Relaxed structures from a DFT study of Rh(CH2CHCH2)3 adsorbed on Rh(111) precovered with 10.2 O per nm²

They can include metastable forms and reference structures, such as a clean host or a free molecule. Learned potentials proposed many of the starting structures, and made any amorphous part.

A slab (C9H15O16Rh101), relaxed in rev-vdW-DF2 with the first 50 atoms held:
141
Lattice="13.4753 0 0 -6.7377 11.67 0 0 0 27.5" pbc="T T F"
Rh 0 1.556 6
Rh 2.695 1.556 6
Rh 5.39 1.556 6
Rh 8.085 1.556 6
Rh 10.78 1.556 6
Rh -1.347 3.89 6
Rh 1.348 3.89 6
Rh 4.043 3.89 6
Rh 6.738 3.89 6
Rh 9.433 3.89 6
Rh -2.695 6.224 6
Rh 0 6.224 6
Rh 2.695 6.224 6
Rh 5.39 6.224 6
Rh 8.085 6.224 6
Rh -4.043 8.558 6
Rh -1.347 8.558 6
Rh 1.348 8.558 6
Rh 4.043 8.558 6
Rh 6.738 8.558 6
Rh -5.39 10.892 6
Rh -2.695 10.892 6
Rh 0 10.892 6
Rh 2.695 10.892 6
Rh 5.39 10.892 6
Rh 1.348 0.778 8.2
Rh 4.043 0.778 8.2
Rh 6.738 0.778 8.2
Rh 9.433 0.778 8.2
Rh 12.128 0.778 8.2
Rh 0 3.112 8.2
Rh 2.695 3.112 8.2
Rh 5.39 3.112 8.2
Rh 8.085 3.112 8.2
Rh 10.78 3.112 8.2
Rh -1.347 5.446 8.2
Rh 1.348 5.446 8.2
Rh 4.043 5.446 8.2
Rh 6.738 5.446 8.2
Rh 9.433 5.446 8.2
Rh -2.695 7.78 8.2
Rh 0 7.78 8.2
Rh 2.695 7.78 8.2
Rh 5.39 7.78 8.2
Rh 8.085 7.78 8.2
Rh -4.043 10.114 8.2
Rh -1.347 10.114 8.2
Rh 1.348 10.114 8.2
Rh 4.043 10.114 8.2
Rh 6.738 10.114 8.2
Rh 4.058 6.997 10.339
Rh -4.037 11.667 10.343
Rh 5.403 0.009 10.375
Rh 8.081 0.006 10.372
Rh 10.779 0.01 10.372
Rh 13.474 0 10.375
Rh -1.337 2.335 10.37
Rh 1.35 2.337 10.377
Rh 6.74 2.331 10.418
Rh 9.428 2.336 10.384
Rh 4.054 2.351 10.368
Rh 0.011 4.654 10.378
Rh 2.696 4.663 10.388
Rh 5.408 4.667 10.376
Rh 8.088 4.651 10.393
Rh 10.774 4.668 10.369
Rh -1.356 7.006 10.36
Rh 1.351 6.991 10.369
Rh 6.746 6.985 10.379
Rh 9.421 6.99 10.372
Rh -2.692 9.348 10.366
Rh 0.004 9.336 10.378
Rh 2.701 9.339 10.378
Rh 5.39 9.345 10.364
Rh 8.073 9.325 10.372
Rh 2.633 1.524 12.478
Rh -4.127 8.613 12.53
Rh 10.912 1.52 12.611
Rh 0.076 1.553 12.631
Rh -1.267 3.846 12.577
Rh 3.988 3.898 12.597
Rh 0.034 6.17 12.57
Rh 2.678 6.196 12.583
Rh 8.088 6.286 12.633
Rh 4.103 8.625 12.595
Rh 6.797 8.637 12.618
Rh -5.44 10.882 12.562
Rh -2.813 10.901 12.615
Rh 2.798 10.874 12.585
Rh 5.453 10.92 12.589
Rh 1.383 3.862 12.71
Rh -2.69 6.232 12.731
Rh 5.375 6.268 12.736
Rh 1.362 8.54 12.668
Rh -1.39 8.567 12.717
Rh -0.011 10.894 12.745
Rh 8.134 1.526 12.786
Rh 5.317 1.553 12.771
Rh 6.73 3.903 12.819
Rh 9.493 3.868 12.812
O -1.25 5.376 13.83
O 0.024 7.694 13.828
O 2.757 7.765 13.803
O -2.865 7.88 13.845
O 1.462 10.109 13.833
O 9.626 0.694 13.862
O 3.792 0.78 13.88
O 6.717 0.771 13.915
O 10.986 3.017 13.886
O 5.241 3.144 13.905
O 8.114 3.095 13.947
O 3.937 5.417 13.863
O 9.4 5.523 13.896
O 6.777 5.558 13.901
O 5.462 7.929 13.875
O -1.479 10.15 13.858
C 0.445 1.935 14.691
C 1.506 2.93 14.761
H 2.524 2.562 14.928
C 1.279 4.313 14.872
H -4.734 8.34 14.996
Rh 6.628 10.203 14.981
H 0.752 0.953 15.06
H -0.535 2.269 15.061
H 0.277 4.683 15.094
H 3.604 9.828 15.052
H 2.108 4.961 15.164
H -3.903 10.658 15.268
H 11.298 0.431 15.377
C 8.281 8.991 15.741
C 4.424 9.981 15.751
C -4.732 10.307 15.885
C 4.95 11.259 15.952
H 6.63 7.631 16.056
C 7.069 8.584 16.36
H 4.587 9.179 16.471
H -4.918 10.872 16.798
C 6.111 11.389 16.757
H -0.154 0.696 16.858
H 6.827 8.913 17.372
H 6.235 10.736 17.622

A slab (C9H15O16Rh101), relaxed in rev-vdW-DF2 with the first 50 atoms held:
141
Lattice="13.4753 0 0 -6.7377 11.67 0 0 0 27.5" pbc="T T F"
Rh 0 1.556 6
Rh 2.695 1.556 6
Rh 5.39 1.556 6
Rh 8.085 1.556 6
Rh 10.78 1.556 6
Rh -1.347 3.89 6
Rh 1.348 3.89 6
Rh 4.043 3.89 6
Rh 6.738 3.89 6
Rh 9.433 3.89 6
Rh -2.695 6.224 6
Rh 0 6.224 6
Rh 2.695 6.224 6
Rh 5.39 6.224 6
Rh 8.085 6.224 6
Rh -4.043 8.558 6
Rh -1.347 8.558 6
Rh 1.348 8.558 6
Rh 4.043 8.558 6
Rh 6.738 8.558 6
Rh -5.39 10.892 6
Rh -2.695 10.892 6
Rh 0 10.892 6
Rh 2.695 10.892 6
Rh 5.39 10.892 6
Rh 1.348 0.778 8.2
Rh 4.043 0.778 8.2
Rh 6.738 0.778 8.2
Rh 9.433 0.778 8.2
Rh 12.128 0.778 8.2
Rh 0 3.112 8.2
Rh 2.695 3.112 8.2
Rh 5.39 3.112 8.2
Rh 8.085 3.112 8.2
Rh 10.78 3.112 8.2
Rh -1.347 5.446 8.2
Rh 1.348 5.446 8.2
Rh 4.043 5.446 8.2
Rh 6.738 5.446 8.2
Rh 9.433 5.446 8.2
Rh -2.695 7.78 8.2
Rh 0 7.78 8.2
Rh 2.695 7.78 8.2
Rh 5.39 7.78 8.2
Rh 8.085 7.78 8.2
Rh -4.043 10.114 8.2
Rh -1.347 10.114 8.2
Rh 1.348 10.114 8.2
Rh 4.043 10.114 8.2
Rh 6.738 10.114 8.2
Rh 4.051 2.32 10.349
Rh 12.113 2.334 10.349
Rh -2.688 4.676 10.341
Rh 0 0.006 10.378
Rh 2.697 0.004 10.383
Rh 5.388 0.003 10.393
Rh 1.343 2.336 10.351
Rh 6.749 2.349 10.353
Rh 9.431 2.337 10.376
Rh -0.003 4.671 10.401
Rh 2.692 4.667 10.405
Rh 5.373 4.676 10.377
Rh 8.084 4.679 10.391
Rh -4.041 7.001 10.404
Rh -1.349 7 10.409
Rh 1.354 7.005 10.369
Rh 4.039 6.998 10.369
Rh 6.727 7.012 10.37
Rh -5.382 9.339 10.351
Rh -2.694 9.329 10.38
Rh -0.016 9.342 10.371
Rh 2.692 9.318 10.361
Rh 5.392 9.324 10.365
Rh 1.351 11.666 10.37
Rh 4.039 11.663 10.371
Rh -0.074 1.559 12.534
Rh 9.421 3.863 12.539
Rh 2.7 1.536 12.566
Rh 10.713 1.527 12.615
Rh 8.139 1.623 12.572
Rh -1.41 3.879 12.642
Rh 4.017 3.873 12.635
Rh 6.768 3.898 12.642
Rh -2.704 6.113 12.631
Rh 0.024 6.192 12.632
Rh 8.058 6.214 12.622
Rh 1.375 8.544 12.612
Rh 6.718 8.614 12.648
Rh 2.727 10.908 12.579
Rh -5.411 11.015 12.635
Rh -2.712 10.989 12.627
Rh 5.383 10.958 12.594
Rh 5.407 1.556 12.651
Rh 2.753 6.232 12.674
Rh 5.358 6.24 12.679
Rh 4.058 8.513 12.652
Rh 0.043 10.929 12.73
Rh 1.313 3.824 12.777
Rh -4.061 8.591 12.795
Rh -1.365 8.558 12.78
O 5.395 3.124 13.848
O 1.448 10.11 13.847
O 4.063 10.137 13.832
O 6.871 0.909 13.864
O -0.131 2.977 13.904
O 2.724 2.968 13.884
O 10.656 4.565 13.934
O 6.74 5.433 13.877
O 1.385 5.472 13.882
O -2.712 7.635 13.88
O 0.064 7.728 13.861
O 8 7.742 13.87
O -1.398 10.219 13.873
O 6.713 10.24 13.856
O -4.067 10.294 13.882
O 4.051 7.017 13.978
C 10.767 1.608 14.741
H 11.779 1.09 14.784
H 10.852 2.679 14.943
H 2.746 11.594 15.421
C 9.803 0.949 15.628
H 4.937 9.922 15.803
H 0.568 1.398 16.25
H -1.046 3.373 16.198
C 9.339 1.621 16.756
H 9.383 2.709 16.81
C 5.194 10.381 16.758
Rh 11.538 0.947 16.963
H 6.237 10.309 17.065
C -1.33 3.092 17.216
C 0.207 1.22 17.268
H 8.636 1.128 17.43
H 3.144 10.451 17.449
H -2.004 3.775 17.732
C 4.187 10.687 17.677
H 0.763 0.472 17.837
C -0.494 2.238 17.956
C 4.513 11.551 18.774
H -0.564 2.215 19.047
H 5.487 11.443 19.261
H 10.449 0.239 19.424
